{"compound": "ZnTe with 35% CdTe, doped with 10^17 cm⁻³ As, grown at 900 °C with anion share 0", "method": "HSE (33% exact exchange) defect energies in mass action", "remark": "in holes, at the solubility limit", "log10 of the doping limit per cm³": 19.01}
{"compound": "Ca6GaAsO2", "space_group": "Fm-3m", "method": "DFT-r2SCAN", "energy of formation [eV/atom]": -1.75}
{"compound": "cadmium monoxide (CdO)", "space_group": "Fm-3m", "method": "r2SCAN+rVV10", "net moment [μB/atom]": 0.00}
{"compound": "HfZrGa3Bi", "space_group": "Cmcm", "method": "DFT-r2SCAN", "density [g/cm³]": 9.59, "energy above competing phases [meV/atom]": 42, "cohesive energy [eV/atom]": 4.29, "states at Fermi level [per eV per atom]": 0.29}
{"compound": "LaRh3", "space_group": "R-3m", "method": "DFT-r2SCAN", "net moment [μB/atom]": 0.00}
{"compound": "LuCu2InO4", "space_group": "R-3m", "method": "DFT-r2SCAN", "volume [Å³/atom]": 14.1}
{"compound": "Ni2ZrAl(10-11) surface", "space_group": "P63/mmc", "system": "without spin polarization", "method": "DFT-r2SCAN", "surface energy [J/m2]": 2.29}
{"compound": "CaAlSiH", "space_group": "P3m1", "method": "r2SCAN+rVV10", "density [g/cm³]": 2.31, "energy above competing phases [meV/atom]": 4, "cohesive energy [eV/atom]": 3.76}
{"compound": "IrGa3", "space_group": "Cmcm", "method": "DFT-r2SCAN", "density [g/cm³]": 10.38, "energy above competing phases [meV/atom]": 21, "cohesive energy [eV/atom]": 4.30, "states at Fermi level [per eV per atom]": 0.30}
{"compound": "ordered PdGa0.5Al0.5", "space_group": "P21", "method": "DFT-r2SCAN", "net moment [μB/atom]": 0.00}
{"compound": "TlBO3", "space_group": "Pnma", "method": "r2SCAN+rVV10", "volume [Å³/atom]": 10.7}
{"compound": "GaZrSe(103) surface", "space_group": "Pnma", "method": "r2SCAN+rVV10", "surface energy [J/m2]": 0.89}
{"compound": "sample of Cu2O with 10^17.41 Li and 10^18 F dopant atoms per cubic centimeter that was grown at 1100 °C (anion share 1, hydrogen pressure 10^0 bar) before annealing at 490 °C", "method": "VASP (PBEsol with hybrid band edges)", "remark": "hydrogen from H2 or its compound with the anion, whichever gives it the lower chemical potential", "acceptor level [eV]": 0.145}
{"compound": "GeAs2Te4", "space_group": "R-3m", "method": "r2SCAN+rVV10", "net moment [μB/atom]": 0.00}
{"compound": "AsPSe3", "space_group": "P21/c", "method": "r2SCAN+rVV10", "energy of formation [eV/atom]": -0.10}
{"compound": "CaBe2N2", "space_group": "I4/mcm", "method": "the study of doping limits (r2SCAN, against HSE06's band edges)", "p-type doping limit above the valence-band top [eV]": 0.62, "n-type doping limit below the conduction-band bottom [eV]": -0.37}
{"compound": "CaPdSi3", "space_group": "I4mm", "system": "(101) surface", "method": "DFT-r2SCAN", "surface energy [J/m2]": 1.01}
{"compound": "Co5Si2B", "space_group": "I4/mcm", "method": "DFT-r2SCAN", "largest atomic moment [μB]": 1.44, "magnetisation [T]": 0.76, "size of the spin polarisation at Fermi level [%]": 35}
{"compound": "Th2Ru2Al(001) surface", "space_group": "Immm", "method": "DFT-r2SCAN", "surface energy [J/m2]": 1.34}
{"compound": "Si: the Si(001) surface with 1 B, 2 Cl and 2 H added, structure dfc5cd", "method": "Our DFT code (PBEsol)", "energy from the start [eV]": -0.45}
{"compound": "PbAlF5", "space_group": "C2/c", "method": "DD-r2SCANH with spin-orbit coupling", "excess of the least direct gap over the band gap by DD-r2SCANH [eV]": 0.05}
{"compound": "Na8(O2)(PO4)2", "space_group": "C2/m", "method": "DFT-r2SCAN", "volume [Å³/atom]": 12.8}
{"compound": "Li2PbZnO4", "space_group": "I-42m", "method": "r2SCAN+rVV10", "density [g/cm³]": 6.08, "cohesive energy [eV/atom]": 4.03}
{"compound": "K2BaSnTe4", "space_group": "I-42m", "system": "face: (0 0 1)", "method": "r2SCAN+rVV10", "share of the equilibrium shape on {001} [%]": 3}
{"compound": "Ca2AsI", "space_group": "R-3m", "method": "DFT-HSE06", "computed band gap [eV]": 2.19}
{"compound": "CdI", "space_group": "P21/m", "method": "r2SCAN+D4", "net moment [μB/atom]": 0.00}
{"compound": "indium antimonate (InSbO4)", "space_group": "P21/c", "method": "DD-r2SCANH with spin-orbit coupling", "computed band gap [eV]": 3.91}
{"compound": "NpNi5", "space_group": "P6/mmm", "method": "DFT-r2SCAN", "volume [Å³/atom]": 13.3}
{"compound": "SrLaAl4", "space_group": "Imm2", "system": "hydrogen in an interstitial position (H_{i})", "method": "DFT-r2SCAN", "binding energy of one added H atom [eV]": 0.64, "volume that one added H atom takes up [Å³]": 0.9, "change of the cell's net moment with one H atom added [μB]": -1.11}
{"compound": "Ba2NiNbO6", "space_group": "Fm-3m", "method": "DFT-r2SCAN", "net moment [μB/atom]": 0.10}
{"compound": "YBi2MnO8(001) surface", "space_group": "C2/m", "method": "HSE06, with the vacuum from r2SCAN", "ionisation energy by HSE06 [eV]": 8.04, "electron affinity by HSE06 [eV]": 6.60}
{"compound": "titanium nitride fluoride (TiNF)", "space_group": "Pmmn", "method": "r2SCAN+D4", "volume [Å³/atom]": 11.5}